First-principles data

PdF2-type NiF2 [Pa-3]
functional: r2SCAN
total magnetic moment per atom: 0.7 μB per atom

Ga8AsP3Sb4 [C2], fixed Al8AsP3Sb4 cell
functional: HSE06
calculated minimum vertical band gap: 1.314 eV

In3S4 [Fd-3m]
functional: r2SCAN
density of states within about 0.4 eV of the Fermi energy: 0.329 states/eV per atom

FeMnO3 [P2_1/m]
functional: LDA
total magnetic moment per atom: 1.4 μB per atom